Computed values

## hafnium titanium oxide (Hf₃TiO₈) in P-4m2
MACE-MPA-0 (machine-learned potential) results
volume per atom: 11.0 Å3/atom